DFT results

At the DFT-LDA level, SnHf3O8 (space group P3m1, No. 156) (+1.6% (0001) biaxial strain) shows an average in-plane stress (σxx + σyy)/2 (tensile > 0) of 1.438 GPa.

At the WC level, lead zirconate titanate 50/50 (Pb2ZrTiO6) (space group I4mm, No. 107) shows an atomic volume of 13.3 Å3/atom.

At the revPBE level, copper (Cu) (space group Fm-3m, No. 225) (+1% (001) biaxial strain) shows a computed band gap of 0.00 eV. Experiment gives unstrained Cu (Fm-3m) a band gap of 0 eV (a metal, no gap).

At the PET-OMat-S (machine-learned potential) level, CuPt-ordered InGaSb2 (+2.4% (0001) biaxial strain) shows a lowest optical phonon frequency at Γ (imaginary shown as negative) of 31.87 cm^-1.

At the r2SCAN+rVV10 level, WMoTe4 (space group P-6m2) (remark: without LO-TO splitting) shows a highest-frequency Γ mode without LO–TO splitting of 291 cm^-1.

According to PET-OMat-S (machine-learned potential), K2TaNbO6 (space group P4/mmm, No. 123) (remark: without LO-TO splitting) has a highest-frequency Γ mode without LO–TO splitting of 790 cm^-1.

According to rVV10, AlB5As6 (space group P-62m, No. 189) has a lowest optical phonon frequency at Γ (imaginary shown as negative) of -134.9 cm^-1.

According to GGA-PBEsol, WMoO6 (space group P21) (-0.75% uniaxial strain along [010]) (remark: doubtful) has an electron effective mass m* of 0.56 m0.